r2SCAN+rVV10 run on α-cristobalite SiO₂(101) surface with 4.9 single silanol groups per nm², band of the bend of OH bonded to Si (mixed with the Si-O stretch of O bonded to Hf and Si; one mode per cell) at the reacting site after the step O-Hf(OMe)3* → O-HfH(OMe)2* + H2C=O (earlier: Hf(OMe)4 monomer binds at O-H and loses OMe as MeOH), computational cell 1.6 nm² in area (remark: the product may have lower forms) finished: weight of the assigned motion in the band = 23 %
r2SCAN+rVV10 run on β-Si₃N₄(0001) functionalized with NH₂ at 6.0/nm² and NH at 6.0/nm², band of the twist of NH2 bonded to Hf and Si (mixed with the N-N stretch of NH2 bonded to Hf and N; wag of NH2 bonded to Hf and N; the higher in wavenumber of 2 such; 2 modes per cell) at the reacting site after the step N-HfCl3* + N2H4 → N-HfCl2(NHNH2)* + HCl (earlier: HfCl4 binds at N-H and loses Cl as HCl), computational cell 1.5 nm² in area (remark: the product may have lower forms) finished: weight of the assigned motion in the band = 35 %
r2SCAN+rVV10 run on hydroxyl-terminated α-Al₂O₃(0001) (15.3 μ-OH/nm²), band of the scissor of CH2 bonded to C and Ru (one mode per cell) at the reacting site after the step Ru(dmbd)(CO)3 → Ru(dmbd)(CO)2* + CO (dmbd = 2,3-dimethylbutadiene), computational cell 1.4 nm² in area (remark: the product may have lower forms) finished: weight of the assigned motion in the band = 69 %
r2SCAN+rVV10 run on Ru(0001), with a quarter layer of O in hcp hollows (2×2), band of the rock of CH3 bonded to N (mixed with the antisymmetric N-C stretch of CH3 bonded to N; the 3rd highest in wavenumber of 3 such; one mode per cell) at the reacting site after the step Hf(NMe2)4 → Hf(NMe2)3* + NMe2*, 1.0 nm² cell (remark: the product may have lower forms) finished: weight of the assigned motion in the band = 46 %
r2SCAN+rVV10 run on Ge(100)-(2×1), with one H on each dimer atom, band of the twist of CH2 bonded to C and N (one mode per cell) at the reacting site after the step Ge-H* + Hf(NEtMe)4 → Ge-NEtMe* + HfH(NEtMe)3, 1.3 nm² cell (remark: the product may have lower forms) finished: weight of the assigned motion in the band = 70 %